Task: estimate the DD-RSH-CAM result for Cd3HgTe4 (space group Amm2).
Answer: calculated widest gap near the Fermi level 1.113 eV and calculated gap between filled and empty levels 1.113 eV
In experiments on Cd0.75Hg0.25Te (alloy, F-43m), the optical gap is 1.03 eV (film, electrodeposited, annealed at 300 C, optical absorption).